First-principles data

crystal; space group; system; method; result
NiOsY2Si4; No. 6; -; PET-OMat-S (machine-learned potential); volume 17.3 Å³ per atom
GaPtCoMn; -; (110) slab, thickness ≈ 8 Å, Ni substituted for the outermost Co; HSE06; work function 4.52 eV